First-principles data

compound & symmetry & case & functional & result & observed \\
\hline
ScIn$_{2}$AlO$_{6}$ & R3, #146 & ε_[0001] = +2%, uniaxial & GGA-PBE & average volume per atom 11.8 Å^3/atom & - \\
LaYSc$_{2}$O$_{6}$ & P$\bar{6}$m2, #187 & - & r2SCAN0 & calculated band gap 5.92 eV & - \\
InAl3P2As2 & R3m & at 1 GPa & GGA-PBEsol & effective mass of electrons 0.33 mₑ & - \\
Sr$_{2}$ZrHfO$_{6}$ & I4/m, #87 & - & MACE-MPA-0 (machine-learned potential) & relative total energy (P4/mmm phase taken as zero) -36.63 meV per atom & - \\
Mg3Zn4O7 & R3m & +2% biaxial strain in the (11-20) plane & GGA-PBE & hole effective mass m$_{h}$* harmonically averaged over directions 0.719 mₑ; E(ε) − E(0) 6.402 meV per atom; average in-plane stress (tensile positive) 4.312 GPa & - \\
Re$_{3}$C & Cmcm, #63 & P = 6 GPa & r2SCAN+rVV10 & average volume per atom 12.0 Å^3/atom & - \\
Hg$_{3}$Zn$_{3}$Ga$_{2}$ & Amm2, #38 & - & GGA-PBEsol & average volume per atom 19.0 Å^3/atom & - \\
PZT 50/50 & P4/mmm, #123 & - & GGA-PBEsol & hole effective mass m$_{h}$* harmonically averaged over directions 0.432 mₑ & - \\
rock-salt zirconium carbide & - & - & GGA-PBE & ΔE$_{f}$ -0.95 eV atom⁻¹ & formation enthalpy -48.5 kcal/mol (298 K) \\
Li$_{2}$TaNbO$_{6}$ & C2/m, #12 & - & PBE+U & average volume per atom 12.6 Å^3/atom & - \\
Ti3Ir3GeSi2 & P-6 & +2% biaxial strain in the (0001) plane & GGA-PBEsol & ε$_{⊥}$ (normal to the (0001) plane) -1.796 % & - \\
RuNiAl$_{2}$ & P4/mmm, #123 & ε_[001] = +1.6%, uniaxial & RPBE & average DOS within approximately ±0.2 eV of the Fermi level 0.368 states/eV per atom; mean carrier speed at the Fermi energy 5.099 10⁵ m/s; E(ε) − E(0) 2.508 meV per atom; uniaxial tensile stress (negative in compression) 3.611 GPa & - \\
Y$_{3}$AlO$_{6}$ & Cm, #8 & - & MACE-MPA-0+D3(BJ) (machine-learned potential) & ΔE$_{f}$ -3.45 eV atom⁻¹ & - \\
GeSi$_{2}$O$_{6}$ & C222, #21 & - & GGA-PBE & calculated band gap 4.47 eV & - \\
Mg4Ge2SnSiN8 & P1 & - & HSE06@PBE & calculated minimum vertical band gap 3.676 eV & - \\
ZrTa$_{2}$C$_{3}$ & C2/m, #12 & ordered, space group C2/m & r²SCAN & average DOS within approximately ±0.4 eV of the Fermi level 0.272 states/eV per atom & - \\